{"formula": "tetragonal ordered KTa₀.₅Nb₀.₅O₃", "sg": "P4/mmm, #123", "case": "at 10 GPa", "xc": "revTPSS", "computed band gap [eV]": 1.73, "experimental value": "KTa0.5Nb0.5O3 (alloy) at ambient pressure: band gap = 3.6 eV"}
{"formula": "trigonal Nb₂SrCa₃O₉", "sg": "P3̄m1, #164", "xc": "MACE-MPA-0 (machine-learned potential)", "enthalpy of formation [eV atom⁻¹]": -2.88}
{"formula": "monoclinic VZr₂HfN₄", "sg": "C2/m, #12", "xc": "PBEsol", "computed band gap [eV]": 0.00}
{"formula": "tetragonal Ag₃Co₃Fe₂", "sg": "P4mm, #99", "xc": "LAK", "magnetic moment per atom [μ_B/atom]": 1.43}
{"formula": "Ca2HfCrO6", "sg": "Pm", "xc": "PBE+U", "maximum spin magnetic moment on a single atom [μB]": 2.070}
{"formula": "ordered In₀.₇₅Ga₀.₂₅Te₀.₅Se₀.₅", "case": "2D sheet, uniaxial strain ε_yy = -1%, y in-plane and ⊥ shortest lattice vector", "xc": "PBEsol", "in-plane transverse strain [%]": 0.270}
{"formula": "trigonal PbC₅", "sg": "P3m1, #156", "xc": "optB88-vdW", "enthalpy of formation [eV atom⁻¹]": 1.31}
{"formula": "trigonal Mo₃TiCN₃", "sg": "P3m1, #156", "case": "-1.6% (0001) biaxial strain", "xc": "r2SCAN", "relative change in the (0001) interplanar spacing [%]": 0.747}